Simulation summary

At the DFT (PBEsol) level, Fe2Co2Al7 in C2/m shows a magnetic moment of 0.18 Bohr magnetons per atom.